Simulation summary

r²SCAN+rVV10 predicts that the reaction O-AlMe(OiPr)* + NH3 → O-AlMe(NH2)* + iPrOH (co-reactant's ligand exchange; following O-H* + AlMe2(OiPr) → O-AlMe(OiPr)* + CH4; the grafted Al is bonded to one O and one OH of the surface) on (101)-oriented alpha-cristobalite SiO₂ with a silanol number of 4.9 OH/nm2 (all single silanols) (1.63 nm² cell) has a lower bound on the transition state's imaginary frequency of 437 cm-1.